Simulation summary

LAK on r2SCAN geometries gives an In atom (bonded to 5 O; to 4 O without the defect; 3.27 Å from the defect) at an O vacancy (charge 0; the missing O was bonded to 3 In and 1 Zn; nearest metals In at 1.5 Å, In at 2.0 Å, Zn at 2.8 Å, In at 2.8 Å and In at 3.3 Å) in low-density amorphous structure of InGaZnO4 at 5.24 grams per cubic centimetre (remark: such values missed their lab check, which had only other elements; a learned potential made the glass) a C_Q(¹¹⁵In) of 210 MHz.